{"formula": "HfWN", "sg": "P3m1", "xc": "PBEsol", "C13 [GPa]": 185.6, "C33 [GPa]": 470.6, "C44 [GPa]": 129.4, "Drude plasma energy ħω_p averaged over directions [eV]": 5.090, "ab-plane unscreened plasma frequency [eV]": 4.894, "Drude plasma frequency for light polarized along c [eV]": 5.461}
{"formula": "PdAgSnSb", "sg": "P3m1", "xc": "PBEsol", "C13 [GPa]": 60.26, "C33 [GPa]": 152.4, "C44 [GPa]": 33.80, "Drude plasma energy ħω_p averaged over directions [eV]": 6.297, "ab-plane unscreened plasma frequency [eV]": 6.816, "Drude plasma frequency for light polarized along c [eV]": 5.102}